Calculated properties

Within RPBE, a lone Hf adatom at a step of Al(100) whose edge runs along a close-packed row (remark: the same calculation in r2SCAN+rVV10 missed its lab check on barriers; the adatom is metastable, as it's lower once it enters or rearranges the surface; it may sink or react before it hops) is found to have a hopping activation energy along the base of the step of 0.230 eV, a step-descent barrier by hopping, from the upper step edge of 1.568 eV and a step-descent barrier by exchange, from the upper step edge of 0.063 eV.

a single Ta adatom at a close-packed step of Cu(100) was studied in DFT-PBEsol (remark: the same calculation in r2SCAN+rVV10 missed its lab check on barriers; the adatom is metastable, as it's lower once it enters or rearranges the surface; functionals disagree on its spin), where its hopping activation energy along the base of the step equals 0.447 eV, its step-descent barrier by hopping, from the upper step edge equals 1.664 eV and its step-descent barrier by exchange, from the upper step edge equals 0.234 eV.